DFT results

ZnAl2GeN4 (I-42m, #121) was studied in r²SCAN0, where its calculated widest gap in the density of states around EF equals 5.439 eV and its calculated ε(lowest unoccupied) − ε(highest occupied) equals 5.439 eV.
Within DFT-LDA, MoVPtWSe8 (P2, #3) (remark: doubtful: it includes the strain energy of another functional's geometry) is found to have a ΔE_mix vs. P2 MoVPt2Se8 and P2 MoVW2Se8 of 19.86 meV atom⁻¹.
Within DFT (PBEsol), ZrTi3Zn8 (P3m1) is found to have an average DOS within approximately ±0.4 eV of the Fermi level of 0.716 states/eV per atom, a spin polarisation near the Fermi level of -12.29 % and a maximum local spin moment of 1.095 Bohr magnetons.
BiIn3Se6 (P21/m, #11) was studied in MACE-MPA-0+D3(BJ) (machine-learned potential) (remark: without LO-TO splitting), where its maximum zone-center phonon frequency (no LO-TO splitting) equals 208 cm-1.
Within MS-PBEl, a (010)-oriented Ba4Ag2N surface (P21/m, #11) (d_slab = 3.8 Å) (remark: doubtful: the cells may differ in a second way, such as a distortion that only some of them made, so their differences needn't come from the stated change) is found to have an average DOS within approximately ±0.2 eV of the Fermi level of 1.073 states/eV per atom.
Within hybrid DFT (HSE06), Fr2Na3I5 (C2/m) is found to have a calculated bandgap of 4.4 eV.
Within LC-ωPBE, TiVO3 (R-3, #148) is found to have a calculated widest gap in the density of states around EF of 7.530 eV, a calculated ε(lowest unoccupied) − ε(highest occupied) of 7.530 eV and a maximum local spin moment of 2.364 Bohr magnetons.
Hf7ZrSi2C4 (Cm) was studied in r²SCAN+SOC, where its calculated bandgap equals 0.0 eV.
Within DFT (r2SCAN), a (001)-oriented V4Rh surface (C2/m, #12) (d_slab = 15.7 Å) is found to have an average DOS within approximately ±0.2 eV of the Fermi level of 0.990 states/eV per atom.
a (100)-oriented IrSiTe surface (P21/c, #14) (d_slab = 11.5 Å) was studied in TASK, where its calculated bandgap equals 0.6 eV.
Within DFT (PBEsol), PtBiSe (Pmn21, #31) is found to have an average volume per atom of 23 A^3/atom.
a (10-10)-oriented MgPdGa surface (P-62m, #189) (d_slab = 21.3 Å) was studied in SOGGA, where its average DOS within approximately ±0.2 eV of the Fermi level equals 0.358 states/eV per atom.
Si substituting for Ga in Au2Ga2Sn (P63/mmc) (1 in 12) was studied in hybrid DFT (HSE06) (remark: doubtful: it includes the strain energy of another functional's geometry), where its substitutional energy equals 0.8 eV.
Within DFT (PBEsol), HfZr2AlN (Cmcm, #63) is found to have a ΔEf of -1.1 eV atom⁻¹.
Within DFT (PBEsol), the (100) surface of In2AlPSb2 (I-4m2) (4.4 Å film) is found to have a CBM depth below vacuum of 4.0 eV.
Pt2Ni8Ga (C2/m) was studied in MACE-MPA-0 (machine-learned potential), where its G_VRH equals 77.34 GPa, its E_VRH equals 205.5 GPa, its isotropic Poisson ratio (VRH) equals 0.329, its polycrystalline longitudinal sound velocity equals 5.107 km s⁻¹, its transverse sound velocity vt of the polycrystalline aggregate equals 2.579 km s⁻¹ and its Debye temperature from elastic wave velocities equals 375.3 K.
a (010)-oriented Mo2Co3Si4 surface (Imm2, #44) (d_slab = 5.8 Å) was studied in DFT (PBEsol), where its E_vac − EF equals 4.6 eV.
In substituting for Si (site 2 of 3) in Sn3Si5Ge8 (I-4) (1 in 10) was studied in DFT (PBEsol) (remark: doubtful: it relaxed to a cell whose proportions differ from the given one's by over 8%), where its substitutional energy equals 0.5 eV.
Within rMS-RPBEl, a (110)-oriented MgYPdAu surface (F-43m, #216) (d_slab = 11.9 Å) is found to have an average DOS within approximately ±0.2 eV of the Fermi level of 0.615 states/eV per atom.
A Sn_Si center (site 5 of 8) in Ge3Si8C (P3m1, #156) (1-in-32 replacement) was studied in r²SCAN+SOC (remark: doubtful: it includes the strain energy of another functional's geometry), where its substitutional energy equals 0.9 eV.
Within hybrid DFT (HSE06), Ni6CoPt (P-6m2, #187) (remark: doubtful: the cell isn't fully relaxed) is found to have an average volume per atom of 12 A^3/atom.
Ba2SrS3 (Immm, #71) was studied in DFT (PBEsol), where its incompressibility equals 48 GPa.
LaCoGe3 (I4mm, #107) was studied in DFT (PBEsol), where its average DOS within approximately ±0.2 eV of the Fermi level equals 0.375 states/eV per atom.
Within hybrid DFT (HSE06), RaAs2O6 (P-31m) is found to have a calculated widest gap in the density of states around EF of 5.229 eV and a calculated ε(lowest unoccupied) − ε(highest occupied) of 5.229 eV.